wurtzite AlN, N interstitial adjacent to a B dopant on an Al site, charge +1, spin 1, about Cs symmetry, nucleus: B with 4 N at 1.61 to 1.63 Å, part of the defect, 1.62 Å from the atom with the most spin | r2SCAN on HSE06 geometries (remark: the ground state is unsure) | ¹¹B nuclear quadrupole coupling eQV_zz/h: 1.15 MHz | local spin population from Voronoi analysis: 0.051 electrons